Compound  Space group  Method  Result
cubic Co2AgSe4  Fd-3m  r2SCAN meta-GGA  permittivity at 633 nm (ε1) 5.9; permittivity at 633 nm (ε2) 16
rhombohedral InRbO2  R-3m  r2SCAN shifted to the HSE06 gap  refractive index at long wavelengths 1.90; electronic permittivity 3.60; refractive index at 589 nm 1.94; birefringence at long wavelengths 0.069; birefringence at 589 nm 0.075; Abbe number 30
triclinic Na2Cd3P4O14  P-1  HSE06 hybrid DFT  theoretical least direct gap 5.13 eV; theoretical band gap with spin-orbit coupling 5.13 eV
hexagonal SnGaZr4N2  P-6m2  r2SCAN meta-GGA  bulk modulus 152 GPa
tetragonal Pt9FeSc2  P4/mmm  r2SCAN meta-GGA  mean Bader charge (Sc) 1.72 e; mean Bader charge (Fe) 1.06 e; mean Bader charge (Pt) -0.50 e
monoclinic Sn4PoSe3  Pm  r2SCAN+rVV10  formation energy -0.37 eV per atom
hexagonal V4GeAsN2  P-6m2  r2SCAN meta-GGA  nearest neighbours (V–N) 2.03 Å; nearest neighbours (V–As) 2.56 Å; nearest neighbours (V–Ge) 2.67 Å
Zr4O5N2  I4cm  r2SCAN meta-GGA  bulk modulus 228 GPa
tetragonal Au2PdMn  P4/mmm  r2SCAN meta-GGA  magnetisation 0.79 T; spin polarisation at Fermi level 2 %
VMnRh2  P4/mmm  r2SCAN meta-GGA  states at the Fermi level per eV per atom of its element (V 3d) 1.27; states at the Fermi level per eV per atom of its element (Mn 3d) 0.84; states at the Fermi level per eV per atom of its element (Rh 4d) 0.89
tetragonal Al3BaGe  I4mm  r2SCAN meta-GGA  plasma frequency 4.28 eV; rms Fermi velocity 6.09 ×10⁵ m/s; resistivity times mean free path 18.6 ×10⁻¹⁶ Ω m²; lowest plasma frequency 3.10 eV; highest plasma frequency 4.77 eV; resistivity times mean free path along best axis 16.0 ×10⁻¹⁶ Ω m²
tetragonal NiKCs2F6  I4/mmm  r2SCAN+U  field gradient Vzz (Cs) -1.71 ×10²¹ V/m²; field gradient's asymmetry (Cs) 0.00; quadrupole coupling size (Cs) 0.142 MHz; highest NQR line (Cs) 0.030 MHz; field gradient Vzz (K) 1.17 ×10²¹ V/m²; field gradient's asymmetry (K) 0.00
β-zirconium nitride bromide  -  r2SCAN+SOC  r2SCAN gap with the coupling 1.72 eV
tetragonal AlPtMg2Ba  P4/mmm  r2SCAN meta-GGA  interband ε2 (3 eV) 15; interband ε2 (5 eV) 4.2
orthorhombic PtSr2Si3  Fmmm  r2SCAN meta-GGA  mean Bader charge (Sr) 1.41 e; mean Bader charge (Pt) -1.75 e; mean Bader charge (Si) -0.36 e
orthorhombic La2O4  Immm  r2SCAN meta-GGA  gap slope with pressure -4.2 meV/GPa; theoretical gap slope with log volume 0.40 eV; theoretical least direct gap slope with log volume 0.40 eV; hydrostatic bulk modulus 94.8 GPa
tetragonal Np2SrNa2O7  I4/mmm  r2SCAN meta-GGA  electron mass (in the ab plane) 5.2 m_e
orthorhombic HfGeSe4  Cmc2_1  HSE06 hybrid DFT  theoretical least direct gap 1.21 eV; theoretical band gap with spin-orbit coupling 1.15 eV; theoretical least direct gap with spin-orbit coupling 1.19 eV
tetragonal IrNa2KO4  I-4  r2SCAN meta-GGA  magnetisation 0.20 T
tetragonal Au7AgCa2  P-4m2  r2SCAN meta-GGA  electrons per atom (filled shells, Ag 4d) 9.9; band centre from the Fermi level (filled shells, Ag 4d) -4.68 eV; electrons per atom (filled shells, Au 5d) 9.8; band centre from the Fermi level (filled shells, Au 5d) -4.53 eV
orthorhombic VRhNiS4  Imma  r2SCAN meta-GGA  states at the Fermi level 0.55 per eV per atom
rhombohedral Al7Mg2Ca3  R-3m  r2SCAN meta-GGA  shear modulus 40.3 GPa; Young's modulus 97.7 GPa; Poisson ratio 0.21; density 2.32 g/cm³; hydrostatic bulk modulus 56.2 GPa; universal anisotropy index 0.02
tetragonal GaZn5Au8  I-4  r2SCAN meta-GGA  interband ε2 (3 eV) 3.9; interband ε2 (5 eV) 4.8
K3Y2PuS6  C2/m  r2SCAN+rVV10  formation energy -2.13 eV per atom